Sr2TiO3F2 in P4/nmm, (100) surface, 9.4 Å film
functional: r2SCAN
surface energy γ: 0.79 J m-2

double perovskite strontium aluminum niobate, In_Sr, on 1 of 8 sublattice sites
functional: r2SCAN
cell spin magnetic moment: 1 Bohr magnetons
maximum spin magnetic moment on a single atom: 0.470 Bohr magnetons

intermetallic V4Cr3 in Cm, (010) face, 7.2 Å thick layer
functional: r2SCAN+rVV10
work function: 4.07 eV

intermetallic Zr6GaAl in P-6m2, Al_Ga^0, cell size N_atoms = 48
functional: r2SCAN+SOC
electronic DOS in a window of about ±0.4 eV centered on the Fermi energy: 0.835 states/eV per atom

ZrVSe4 in P21
functional: r2SCAN
electronic DOS in a window of about ±0.4 eV centered on the Fermi energy: 0.283 states/eV per atom
spin polarization near the Fermi level: 63.31 %
maximum spin magnetic moment on a single atom: 1.497 Bohr magnetons

intermetallic Hf2TaAu in P4/mmm, (110) face, 7.1 Å thick layer
functional: SG4
work function: 4.11 eV

intermetallic MgPtPd4 in Cmmm
functional: r2SCAN
E_form: -0.37 eV per atom

ilmenite-type zinc metatitanate in R-3, (10-11) face, 16.7 Å thick layer
functional: HSE06
mean nearest-neighbour distance: 1.873 Å
film thickness (nucleus to nucleus): 16.13 Å
minimum interatomic distance: 1.728 Å